Task: estimate the HSEsol result for a monoclinic wolframite-type CuWO4(010) slab (16.6 Å film) (remark: not the ground state).
Answer: largest on-site spin moment 0.803 μ_B

Q: What does r2SCAN+D3(BJ)-ATM+SOC give for Cs3K3H4F2 (C2, No. 5) (remark: doubtful)?
A: The CBM effective mass is 0.82 m0.

Q: What does PET-MAD-S 1.6 (machine-learned potential) give for the neutral point defect N(i) in Hf3ZrC2Te2 (P3m1, No. 156) (32-atom cell, from the pure elements)?
A: The ΔEf is 0.58 eV.

Q: What does DFT (r2SCAN) give for Lu substituting for Cr in C11b Cr2Al (I4/mmm) (1 in 18)?
A: The density of states within about 0.4 eV of the Fermi energy is 0.726 states/eV per atom.

Q: What does PBEsol+SOC give for Pt substituting for Cu in B2 PdCu (Pm-3m) (12.5% Pt)?
A: The density of states within about 0.4 eV of the Fermi energy is 0.820 states/eV per atom.

Q: What does r2SCAN+rVV10 give for an orthorhombic CaZrO3(001) slab (8.3 Å film)?
A: The ionization energy is 6.13 eV.

Q: What does DFT (PBEsol) give for the point defect Ge(Ga) (site 2 of 2) in Ga3AlP4 (I-42m, No. 121) (1 in 15)?
A: The ΔE_sub is 1.61 eV.

Task: estimate the HSEsol result for a Nb2RhCo2(100) slab (P4/mbm, No. 127) (10.1 Å film) (remark: doubtful: it includes the strain energy of another functional's geometry).
Answer: surface energy σ 3.18 J/m2

Q: What does DFT-LDA give for a La3Al3Si(010) slab (Imm2, No. 44) (11.0 Å film)?
A: The WF is 3.40 eV.

Task: estimate the DFT (r2SCAN) result for the (100) surface of Nb2TiMoC4 (I-4m2) (6.6 Å film).
Answer: surface energy σ 1.52 J/m2

Task: estimate the DFT (PBEsol) result for chalcopyrite CdSiSb2 (remark: without LO-TO splitting).
Answer: highest phonon wavenumber at q = 0 (without LO–TO splitting) 330 cm-1

Q: What does DFT (r2SCAN) give for a (10-10) film of Cs2CaCdI6 (about 7 Å thick, with Br for the outermost I)?
A: The ionization energy is 5.60 eV.

Q: What does TM give for Sc4HfTiO10 (Amm2, No. 38) (remark: doubtful: it includes the strain energy of another functional's geometry)?
A: The E_form is -3.52 eV atom⁻¹.

Q: What does DFT-LDA give for Sc4Bi2O (I4/mmm) (remark: doubtful: it includes the strain energy of another functional's geometry)?
A: The E_form is -1.47 eV atom⁻¹.

Task: estimate the hybrid DFT (HSE06) result for the neutral point defect Ga(Ge) (site 2 of 3) in La2Cu3GaGe4 (P-4m2, No. 115) (30-atom cell, from the pure elements) (remark: doubtful: it includes the strain energy of another functional's geometry).
Answer: ΔEf -0.08 eV

Task: estimate the BEEF-vdW result for the neutral point defect Va(As) in Ba4Au2AsP (P2/m, No. 10) (32-atom cell, from the pure elements) (remark: doubtful: it includes the strain energy of another functional's geometry).
Answer: ΔEf 2.56 eV

Task: estimate the DD-RSH-CAM result for InAl3P2Sb2 (P3m1, No. 156).
Answer: computed widest gap in the density of states around EF 0.966 eV and computed energy gap between occupied and unoccupied states 0.966 eV

Task: estimate the hybrid DFT (HSE06) result for Ir6Zn3AlGa2 (Cmmm, No. 65).
Answer: cell volume per atom 13.6 Å3/atom

Q: What does DFT (r2SCAN) give for BaWO4 (P2_1/m, No. 11)?
A: The lattice parameter a is 4.266 Å, the lattice parameter b is 5.743 Å and the lattice constant c is 7.553 Å.

Q: What does SCAN+rVV10 give for the point defect Eu(Sr) in SrCa3Mg (Pm-3m, No. 221) (1 in 6) (remark: doubtful: it includes the strain energy of another functional's geometry)?
A: The ΔE_sub is -0.79 eV.

Task: estimate the DFT (r2SCAN) result for the neutral point defect Va(Zn) (site 3 of 3) in Y2AgZn4Al3 (P-4m2, No. 115) (30-atom cell).
Answer: density of states within about 0.4 eV of the Fermi energy 0.427 states/eV per atom

Task: estimate the r2SCAN+SOC result for the neutral point defect Va(C) (site 2 of 3) in HfZrCN (P3m1, No. 156) (36-atom cell).
Answer: density of states within about 0.4 eV of the Fermi energy 0.241 states/eV per atom

Task: estimate the DFT (r2SCAN) result for the point defect Cu(Sn) in α-Sn (1 in 32) (remark: doubtful).
Answer: ΔE_sub 1.48 eV

Task: estimate the hybrid DFT (HSE06) result for LaSbO4 (C2/c).
Answer: lattice parameter a 7.183 Å, lattice parameter b 11.35 Å, lattice constant c 5.089 Å, mass per unit volume 6.476 g cm⁻³, mean nearest-neighbour distance 2.016 Å and β (conventional cell) 126.7 deg

Task: estimate the OFR2 result for the point defect Ta(Ca) (next to 12 Al, 3 Ca and 1 La) in Ca3LaAl8 (R3m, No. 160) (8.33% Ta).
Answer: density of states within about 0.4 eV of the Fermi energy 0.495 states/eV per atom

Task: estimate the vdW-DF-cx+U+SOC result for a ZnReF6(11-20) slab (R-3, No. 148) (5.2 Å film) (remark: doubtful: it includes the strain energy of another functional's geometry).
Answer: surface energy σ 0.83 J/m2

Q: What does hybrid DFT (HSE06) give for Fe3Ni2Cu (C2, No. 5)?
A: The net magnetization is 1.82 μB per atom.

Q: What does MACE-MPA-0 (machine-learned potential) give for the neutral point defect Va(Sn) (site 1 of 4) in ZrMn6GaSn5 (P-6m2, No. 187) (39-atom cell, from the pure elements)?
A: The ΔEf is 1.79 eV.

Q: What does HISS+SOC give for the (11-20) surface of MgCdSTe (R3m) (10.8 Å film)?
A: The electron affinity (EA) is 3.48 eV.

Task: estimate the BEEF-vdW result for Ca2AuGe2 (C2/m, No. 12).
Answer: density of states within about 0.4 eV of the Fermi energy 0.309 states/eV per atom

Q: What does SevenNet-l3i5 (machine-learned potential) give for the neutral point defect Va(Pd) (next to 8 Pd and 4 Sr) in SrTiPd6 (P4/mmm, No. 123) (32-atom cell, from the pure elements)?
A: The ΔEf is 0.49 eV.

Task: estimate the hybrid DFT (HSE06) result for CoAuSn4 (R-3m, No. 166).
Answer: density of states within about 0.2 eV of the Fermi energy 0.345 states/eV per atom